Simulation summary

Crystal & Symmetry & Method & Remark & Energy relative to the composition-weighted average of AuCuSn2 and PdCuSn2 in their R3 forms [meV per atom] \\
\hline
Pd2AuCu3Sn6 & #146 & r2SCAN & doubtful & -12.06 \\